According to ωB97M-V//PBE0-D3(BJ), the gas-phase reaction GaH2(iPr) → GaH + C3H8 (remark: not checked against measurements) has an activation enthalpy at 298 K (one step) of 231.4 kJ/mol, a Gibbs energy of activation at 298 K and 1 bar (one step) of 234 kJ/mol, a Gibbs energy of activation at 500 K and 1 bar (one step) of 235 kJ/mol and a Gibbs energy of activation at 700 K and 1 bar (one step) of 236 kJ/mol.
At the PW6B95-D3(BJ)//ωB97X-D3(BJ) level, the homogeneous gas reaction in which PtCl2(CO) oxidatively adds HCl to afford PtHCl3(CO) (remark: the same calculation in ωB97M-V missed its lab check on activation energies) shows an activation enthalpy at 298 K (from separated reactants, singlet path) of 14.1 kJ/mol.
At the ωB97M-V//PBE0-D3(BJ) level, the gas-phase reaction SiHMe(OEt)2 → Si(OEt)2 + CH4 (remark: this method missed its lab check) shows an activation enthalpy at 298 K (one step) of 358.7 kJ/mol, a Gibbs energy of activation at 298 K and 1 bar (one step) of 358 kJ/mol, a Gibbs energy of activation at 500 K and 1 bar (one step) of 358 kJ/mol and a Gibbs energy of activation at 700 K and 1 bar (one step) of 358 kJ/mol.
According to PW6B95-D3(BJ)//ωB97X-D3(BJ), the protolytic elimination of HBr from TaBr5 + CH3OH to form Ta(CH3O)Br4 in the gas phase (remark: the same calculation in ωB97M-V missed its lab check on activation energies) has an activation enthalpy at 298 K (from separated reactants, singlet path) of -6.3 kJ/mol.
According to ωB97M-V//PBE0-D3(BJ), the gas-phase reaction Ir(iPr-amd)(cod) + NH3 → Ir(NH2)(cod) + HiPr-amd (cod: 1,5-cyclooctadiene, iPr-amd: N,N'-diisopropylacetamidinato) (remark: not checked against measurements; the saddle lies below the separated products; the barrier from the reactants' complex may be much higher) has an activation enthalpy at 298 K (one step, from separated reactants) of 11.5 kJ/mol, a Gibbs energy of activation at 298 K and 1 bar (one step, from separated reactants) of 61 kJ/mol, a Gibbs energy of activation at 500 K and 1 bar (one step, from separated reactants) of 94 kJ/mol and a Gibbs energy of activation at 700 K and 1 bar (one step, from separated reactants) of 127 kJ/mol.
At the ωB97M-V//PBE0-D3(BJ) level, the gas-phase reaction WCl5 + H2O → WCl4(OH) + HCl (remark: not checked against measurements; spin-orbit coupling is treated only roughly; the barrier from the reactants' complex may be much higher) shows an activation enthalpy at 298 K (one step, from separated reactants) of 9.9 kJ/mol, a Gibbs energy of activation at 298 K and 1 bar (one step, from separated reactants) of 53 kJ/mol, a Gibbs energy of activation at 500 K and 1 bar (one step, from separated reactants) of 82 kJ/mol and a Gibbs energy of activation at 700 K and 1 bar (one step, from separated reactants) of 111 kJ/mol.
According to RPBE//PBE0-D3(BJ), the gas-phase reaction Zn(C2H5)F → ZnHF + C2H4 (remark: the same calculation in ωB97M-V missed its lab check on main-group barriers) has an activation enthalpy at 298 K (one step) of 224.9 kJ/mol.
According to ωB97M(2)//PBE0-D3(BJ), the gas-phase reaction SiF3(OMe) → SiHF3 + HCHO (remark: not checked against measurements) has an activation enthalpy at 298 K (one step) of 339.5 kJ/mol.
According to PBE0-D3(BJ), the gas-phase reaction SiH3Me + HF → SiH2MeF + H2 (remark: not checked against measurements; the barrier from the reactants' complex may be much higher) has an activation enthalpy at 298 K (one step, from separated reactants) of 114.6 kJ/mol and an activation entropy at 298 K and 1 bar (one step, from separated reactants) of -121 J/(mol K).
According to PBE0-D3(BJ)//ωB97X-D3(BJ), the gas-phase reaction MoOCl4 + Si(OH)(OSiH3)3 → MoO(OSi(OSiH3)3)Cl3 + HCl (second reactant: a molecular model of a lone silanol; surface modeled: silica) (remark: not checked against measurements) has an activation enthalpy at 298 K (from separated reactants, singlet path) of -0.9 kJ/mol.
At the CCSD(T)//PBE0-D3(BJ) level, the gas-phase reaction Te(NEt2)2 + NH3 → Te(NH2)(NEt2) + HNEt2 (remark: not checked against measurements; the barrier from the reactants' complex may be much higher) shows an activation enthalpy at 298 K (one step, from separated reactants) of 75.9 kJ/mol.
At the PBE0-D3(BJ) level, the gas-phase reaction AlCl2(NHiPr) → AlHCl2 + HN=CMe2 (remark: not checked against measurements; the saddle lies below the separated products) shows an activation enthalpy at 298 K (one step) of 120.4 kJ/mol and an activation entropy at 298 K and 1 bar (one step) of -8 J/(mol K).
At the ωB97M-V//ωB97X-D3(BJ) level, the ligand redistribution WCl5(g) + SiH2I2(g) → WCl4I(g) + SiH2ClI(g) (remark: not checked against measurements; strong spin-orbit coupling is left out) shows an activation enthalpy at 298 K (from separated reactants, doublet path) of 52.6 kJ/mol.
According to ωB97M-V//ωB97X-D3(BJ), the ligand redistribution NbF5(g) + BCl3(g) → NbClF4(g) + BCl2F(g) (remark: not checked against measurements) has an activation enthalpy at 298 K (from separated reactants, singlet path) of -6.8 kJ/mol.
According to ωB97M-V//PBE0-D3(BJ), the gas-phase reaction AsH2(NH2) → AsH + NH3 (remark: not checked against measurements; the products need a change of spin) has an activation enthalpy at 298 K (one step) of 198.8 kJ/mol, a Gibbs energy of activation at 298 K and 1 bar (one step) of 198 kJ/mol, a Gibbs energy of activation at 500 K and 1 bar (one step) of 198 kJ/mol and a Gibbs energy of activation at 700 K and 1 bar (one step) of 198 kJ/mol.
At the RPBE//PBE0-D3(BJ) level, the gas-phase reaction cyclo[C(CH3)CH2CH2CH2CH2CH] → cyclo[C(CH3)CHCH2CH2CHCH] + H2 (remark: the same calculation in ωB97M-V missed its lab check on main-group barriers) shows an activation enthalpy at 298 K (one step) of 228.0 kJ/mol.
According to r2SCAN-D4//ωB97X-D3(BJ), the gas-phase reaction MoOF4 + HOSiH2OSiH2OH → MoO(OSiH2OSiH2OH)F3 + HF (second reactant: a molecular model of a pair of neighbouring silanols; surface modeled: silica) (remark: not checked against measurements; a proton relay through the neighboring OH wasn't searched, and can be far lower) has an activation enthalpy at 298 K (from separated reactants, singlet path) of -7.5 kJ/mol.
According to rev-vdW-DF2//PBE0-D3(BJ), the gas-phase reaction Al(CH3)2Cp → Al(cyclo[CCHCHCHCH])(CH3) + CH4 (remark: the same calculation in ωB97M-V missed its lab check on main-group barriers) has an activation enthalpy at 298 K (one step) of 251.6 kJ/mol.
According to PBE0-D3(BJ)//ωB97X-D3(BJ), the gas-phase abstraction Ni(tmeda)Cl2 + CH3 → Ni(CH3N(CH2)CH2CH2N(CH3)CH3)Cl2 + CH4 (tmeda: tetramethylethylenediamine) (remark: the same calculation in ωB97M-V missed its lab check on activation energies; spin-contaminated) has an activation enthalpy at 298 K (from separated reactants, doublet path) of 88.3 kJ/mol.
At the r2SCAN-D4//ωB97X-D3(BJ) level, the gas-phase addition Nb((CH3)3CN)(N(CH3)2)3 + H2 → NbH((CH3)3CNH)(N(CH3)2)3 (remark: not checked against measurements) shows an activation enthalpy at 298 K (from separated reactants, singlet path) of 113.0 kJ/mol.
At the PBE0-D3(BJ)//ωB97X-D3(BJ) level, the gas-phase reaction Hf(CH3)2Cp2 + C6H5OH → Hf(OC6H5)(CH3)Cp2 + CH4 (second reactant: a molecular model of a phenolic hydroxyl; surface modeled: an oxidised carbon mask, or a resist) (remark: not checked against measurements) shows an activation enthalpy at 298 K (from separated reactants, singlet path) of 18.4 kJ/mol.
At the r2SCAN-D4//PBE0-D3(BJ) level, the gas-phase reaction HfCp2Me2 + HF → HfCp2MeF + CH4 (remark: not checked against measurements; the reactants first form a complex; the barrier from the reactants' complex may be much higher) shows an activation enthalpy at 298 K (one step, from separated reactants) of -10.2 kJ/mol.
At the PW6B95-D3(BJ)//ωB97X-D3(BJ) level, the gas-phase silylation MoHCp(CO)3 + SiH4 → Mo(SiH3)Cp(CO)3 + H2 (remark: not checked against measurements; part of the path wasn't followed, so the barrier may be higher) shows an activation enthalpy at 298 K (from separated reactants, singlet path) of 182.9 kJ/mol.
According to CCSD(T)//PBE0-D3(BJ), the gas-phase reaction ScCp3 + H2O → ScCp2(OH) + CpH (remark: not checked against measurements; the reactants first form a complex; the barrier from the reactants' complex may be much higher) has an activation enthalpy at 298 K (one step, from separated reactants) of -15.9 kJ/mol.
According to r2SCAN-D4//PBE0-D3(BJ), the gas-phase reaction Sn(OiPr)4 + NH3 → Sn(NH2)(OiPr)3 + iPrOH (remark: not checked against measurements; the saddle lies below the separated products; the barrier from the reactants' complex may be much higher) has an activation enthalpy at 298 K (one step, from separated reactants) of 2.1 kJ/mol.
At the PBE0-D3(BJ) level, the gas-phase reaction Pt(iPr-amd)2 + H2O → Pt(OH)(iPr-amd) + HiPr-amd (iPr-amd: N,N'-diisopropylacetamidinato) (remark: not checked against measurements; the saddle lies below the separated products; the barrier from the reactants' complex may be much higher) shows an activation enthalpy at 298 K (one step, from separated reactants) of 68.6 kJ/mol and an activation entropy at 298 K and 1 bar (one step, from separated reactants) of -157 J/(mol K).
According to ωB97M-V//PBE0-D3(BJ), the gas-phase reaction SiMe2(OMe)2 → SiHMe2(OMe) + HCHO (remark: not checked against measurements) has an activation enthalpy at 298 K (one step) of 299.5 kJ/mol, a Gibbs energy of activation at 298 K and 1 bar (one step) of 303 kJ/mol, a Gibbs energy of activation at 500 K and 1 bar (one step) of 304 kJ/mol and a Gibbs energy of activation at 700 K and 1 bar (one step) of 306 kJ/mol.
According to r2SCAN-D4//PBE0-D3(BJ), the gas-phase reaction SiH3(OtBu) → SiH2 + tBuOH (remark: not checked against measurements; the saddle lies below the separated products) has an activation enthalpy at 298 K (one step) of 297.3 kJ/mol.
According to r2SCAN-D4//ωB97X-D3(BJ), the addition reaction WOCl4 + N2H4 → W(NH2NH)(OH)Cl4 in the gas phase (remark: not checked against measurements) has an activation enthalpy at 298 K (from separated reactants, singlet path) of 25.3 kJ/mol.
At the ωB97M-V//ωB97X-D3(BJ) level, the ligand redistribution B(CH3)3(g) + SiH2Cl2(g) → BCl(CH3)2(g) + SiH2ClCH3(g) (remark: not checked against measurements) shows an activation enthalpy at 298 K (from separated reactants, singlet path) of 162.6 kJ/mol.
According to rev-vdW-DF2//PBE0-D3(BJ), the gas-phase reaction Mo(N(CH3)2)4 → MoH(N(CH3)2)3 + CH3NCH2 (remark: the same calculation in ωB97M-V missed its lab check on main-group barriers; the saddle lies below the separated products; the products need a change of spin) has an activation enthalpy at 298 K (one step) of 81.0 kJ/mol.
At the PW6B95-D3(BJ)//ωB97X-D3(BJ) level, the gas-phase protolysis MoCp(CO)2(NO) + HI → MoI(CO)2(NO) + CpH (remark: the same calculation in ωB97M-V missed its lab check on activation energies; the saddle lies below the separated products) shows an activation enthalpy at 298 K (from separated reactants, singlet path) of 88.4 kJ/mol.